First-principles data

rev-vdW-DF2 run on Cl adatom on freestanding 1L b-Sb (buckled antimonene) finished: most stable charge with Fermi level in mid gap = -1 e
B3LYP-D4/C-PCM with 12 explicit outer waters run on aqueous [Mo(NH2OH)(H2O)5]³⁺, octahedral, quartet, ligand bound by 1 O on N, protonated at amine N; ligand, in any protonation state: hydroxylamine finished: mean bond length from Mo to the ligand's O on N = 2.065 Å, mean bond length from Mo to water = 2.150 Å, number of hydrogen bonds donated to the outer waters = 11, number of hydrogen bonds accepted from the outer waters = 1
LAK on r2SCAN geometries run on amorphous In-Ga-Zn oxide (In:Ga:Zn = 4:1:1), H atom (neighbours Zn at 1.75 Å (which has 3 O), In at 1.90 Å (5 O); nearest O at 2.61 and 2.67 Å) at an O vacancy holding two H (charge 0; as two H on metals; the missing O was bonded to 2 In, 1 Ga and 1 Zn; nearest metals Ga at 2.0 Å, In at 2.4 Å, Zn at 2.4 Å, In at 2.5 Å and In at 3.2 Å) (remark: such values missed their lab check, which had only other elements; a learned potential made the glass) finished: quadrupole coupling C_Q of ²H = 0.067 MHz, field-gradient asymmetry η = 0.07
rev-vdW-DF2 run on reaction MoO(acac)2* → MoO(acac)* + acac* on Mo(321), acac: acetylacetonate finished: Mo-O distance in the transition state (breaking bond) = 3.82 Å, magnitude of the transition state's imaginary frequency (rigid slab) = 74 cm-1, net Bader charge on the adsorbate in the transition state = -3.73 e, zero-point correction to the forward barrier = -0.06 eV